Q: What does r2SCAN meta-GGA give for La2Fe2B2C in C2/m?
A: The principal EFG component V_zz at the B site is 1.02 ×10²¹ V/m², the asymmetry parameter of the electric field gradient at B is 0.81, the B quadrupolar coupling magnitude is 1.00 MHz, the max. NQR freq. (B) is 0.555 MHz, the principal EFG component V_zz at the C site is -2.05 ×10²¹ V/m² and the asymmetry parameter of the electric field gradient at C is 0.15.

Q: What does r2SCAN meta-GGA give for MgHf2TiN4 in Imma?
A: The plasma frequency ω_p is 5.09 eV, the root mean square (RMS) electron velocity on the Fermi surface is 6.30 ×10⁵ m/s, the product of electrical resistivity ρ and carrier mean free path λ is 12.6 ×10⁻¹⁶ Ω m², the minimum plasma energy ħω_p is 4.88 eV, the Drude plasma energy (maximum over directions) is 5.23 eV and the product of resistivity and electron mean free path along the most favourable axis is 12.0 ×10⁻¹⁶ Ω m².

Task: estimate the r2SCAN+rVV10 result for triclinic C22H18 in P-1.
Answer: mean C Bader volume 10.6 Å³ and mean H Bader volume 6.4 Å³

Q: What does r2SCAN meta-GGA give for monoclinic Zn2PdZr2 in C2/m?
A: The interband imaginary permittivity ε″ at 0.5 eV is 82, the interband imaginary permittivity ε″ at 0.75 eV is 60, the interband imaginary permittivity ε″ at 1 eV is 49, the interband imaginary permittivity ε″ at 1.25 eV is 36, the interband imaginary permittivity ε″ at 1.5 eV is 27 and the interband imaginary permittivity ε″ at 2 eV is 18.

Q: What does r2SCAN meta-GGA give for tetragonal CuPdTa3 in I4mm?
A: The mean interband ε″ (800–2500 nm) is 34.

Task: estimate the r2SCAN meta-GGA result for orthorhombic Cu10ZrSc in Pmmm.
Answer: Zr quadrupolar coupling magnitude 27.9 MHz and max. NQR freq. (Zr) 8.35 MHz

Q: What does r2SCAN meta-GGA give for tetragonal ordered Mg0.5Zn0.5Cu2In in P4/mmm?
A: The bulk modulus K is 102 GPa.

Task: estimate the r2SCAN meta-GGA result for Mg5Rh6Bi in Cmmm.
Answer: E_f -0.5 eV/atom

Q: What does r2SCAN meta-GGA give for ZrCd in P4/nmm?
A: The lightness in the CIE L*a*b* color space is 80, the CIELAB red-green coordinate a* is -4, the CIELAB b* is 3 and the CIE 1976 a,b chroma is 5.

Task: estimate the HSE06 hybrid DFT result for Nd2Cu2O2SeS in P4mm (remark: 4f levels left out).
Answer: calculated minimum vertical gap between the valence and conduction bands 2.67 eV

Task: estimate the r2SCAN+U shifted to the HSE06 gap result for trigonal Co2CdF6 in P-31m.
Answer: photon energy at which the direct absorption coefficient reaches 1 μm⁻¹ 4.93 eV, calculated absorption threshold measured from the band-gap energy 0.94 eV, photon energy at which the direct absorption coefficient reaches 10 μm⁻¹ 6.91 eV, absorption coefficient at 589 nm from direct transitions 0.00 per μm and ideal solar conversion efficiency of a 0.5 micron thick PV cell without phonon-assisted absorption 0.0 %

Task: estimate the r2SCAN+U shifted to the HSE06 gap result for triclinic Li3CoB2O6 in P-1.
Answer: static refractive index n(0) 1.76, electronic part of the relative permittivity (ε_el) 3.11, refractive index at a wavelength of 589 nm 1.83, double refraction at long wavelengths 0.202, Δn at 589 nm 0.246 and Abbe value 13

Task: estimate the r2SCAN meta-GGA result for trigonal Zn6PdZr2 in P-3m1.
Answer: average volume per atom 16 A^3/atom

Q: What does r2SCAN meta-GGA give for Ti4NbFe in C2/m?
A: The principal EFG component V_zz at the Nb site is 3.57 ×10²¹ V/m², the asymmetry parameter of the electric field gradient at Nb is 0.71, the Nb quadrupolar coupling magnitude is 27.6 MHz, the max. NQR freq. (Nb) is 4.41 MHz, the principal EFG component V_zz at the Fe site is 2.05 ×10²¹ V/m² and the asymmetry parameter of the electric field gradient at Fe is 0.10.

Q: What does r2SCAN meta-GGA give for hexagonal ZnMn6P4 in P-6m2?
A: The occupation n_3d per Mn atom is 5.8, the band center ε_3d − E_F of occupied Mn states is -2.76 eV, the occupation n_3d per Zn atom is 10, the band center ε_3d − E_F of occupied Zn states is -7.64 eV, the occupation n_3p per P atom is 4.0 and the band center ε_3p − E_F of occupied P states is -4.67 eV.

Q: What does r2SCAN meta-GGA give for Ga4GeS7 in Pc?
A: The Pugh's ratio B/G is 1.71, the longitudinal wave velocity is 4.44 km/s, the sound velocity v_T (shear mode) is 2.55 km/s, the average sound speed v_avg is 2.83 km/s, the Debye temperature is 295 K and the κ_min is 0.65 W/mK.

Q: What does r2SCAN+U give for BiNi2SnO6 in R3?
A: The energy offset ΔE to the next same-spin valence band is 0.62 eV.

Q: What does r2SCAN meta-GGA give for Ba4Bi3ZnO12 in Im-3m?
A: The principal EFG component V_zz at the Ba site is -4.75 ×10²¹ V/m², the asymmetry parameter of the electric field gradient at Ba is 0.00, the Ba quadrupolar coupling magnitude is 27.1 MHz, the max. NQR freq. (Ba) is 13.6 MHz, the principal EFG component V_zz at the Bi site is -24.4 ×10²¹ V/m² and the asymmetry parameter of the electric field gradient at Bi is 0.00.

Q: What does r2SCAN meta-GGA give for trigonal IrZnAgF6 in P-31c?
A: The first-neighbor distance r(Ir–F) is 2.02 Å, the first-neighbor distance r(Zn–F) is 2.04 Å and the first-neighbor distance r(Ag–F) is 2.44 Å.

Q: What does r2SCAN meta-GGA give for monoclinic Hf2PaLi3Se6 in C2/m?
A: The average volume per atom is 21 A^3/atom.

Task: estimate the r2SCAN+rVV10 result for triclinic C10H8N14Zn in P-1.
Answer: electron DOS mass m_de 10 m0, CB effective density of states at 300 K 8.4e+20 cm^-3, spacing of the two lowest CBs 0.00 eV, m_h* 26 m0, m_h* (DOS) 13 m0 and effective valence band density of states (300 K) 1.2e+21 cm^-3

Q: What does r2SCAN meta-GGA give for tetragonal Ga2Ni2La in I4/mmm?
A: The E_f is -0.5 eV/atom.

Task: estimate the r2SCAN+rVV10 result for La3CSe2 in Fddd.
Answer: band center ε_4p − E_F of occupied Se states -3.96 eV

Q: What does r2SCAN meta-GGA give for monoclinic HfCe2Li3S6 in C2/m?
A: The net magnetic moment μ is 0.0 Bohr magnetons per atom.